Task: estimate the PET-MAD-S 1.6+D3(BJ) (machine-learned potential) result for rhombohedral ordered AlP0.5Sb0.5 in R3m (at 3 GPa).
Answer: average volume per atom 23.4 Å³ per atom

Q: What does SCAN give for tetragonal Al2AgZr in P4/mmm?
A: The average volume per atom is 17.4 Å³ per atom.

Task: estimate the r2SCAN result for Ni5Sn in Cmmm.
Answer: average volume per atom 11.9 Å³ per atom

Q: What does HSE06 give for rhombohedral PdRbCsH2 in R3m?
A: The average volume per atom is 31.5 Å³ per atom.